Simulation summary

When the Σ9 (111)/(-1-15)[1-10] asymmetric tilt grain boundary in CsCl-type RuAl is calculated with RPBE (remark: not checked against measurements), the GB energy is 1.614 J/m^2. When gaseous Al2Me6⁻ (doublet, rearranged, anion of: trimethylaluminium dimer) is calculated with ωB97X-D3(BJ), the separation between the aluminum atoms is 2.839 angstrom and the minimum Al-C distance is 1.999 angstrom. When a surface O atom (bonded to 2 Hf, and to Cl of the adsorbate; 0.1 Å above the adsorbate-free surface's top heavy atom) beside reacted Cl2 (split into Cl (on O) and Cl (on Hf)) on bare monoclinic HfO2(-111) (coverage 0.76 per nm²) is calculated with HSE06 ΔSCF on r2SCAN+rVV10 geometries (remark: its lab check passed, but had no case like this; other products may be lower; less sure, as electrons probably drifted into a level that the hole pulls down), the BE(O 1s) relative to E_vac of the surface prior to adsorption (single-line experimental calibration) is 537.70 eV and the O 1s BE shift from the substrate signal is 2.22 eV. When ClF3 on hydroxylated hexagonal La2O3(0001) at 10.0 OH nm⁻² (coverage 0.83 per nm², reacted: split into F2Cl (on La) and F (on La), 1 Cl-F bond opened) is calculated with ωB97M-V//r2SCAN+rVV10 (remark: not checked against measurements; one of several forms of this termination; the surface is metastable, as it has a lower form; other products may be lower), the energy change on reactive adsorption of the gas-phase molecule (negative if exothermic) is -5.16 eV.